compound	space group	system	theory	median energy of the optical transitions [eV]
CHN	I4mm, tetragonal	at 2 GPa	rMGGAC	10.04